First-principles data

GaMnV6 (space group Pm-3), (111) surface plane, top layer a half-occupied layer of Ga, then 3 V; r2SCAN meta-GGA; work function φ 3.76 eV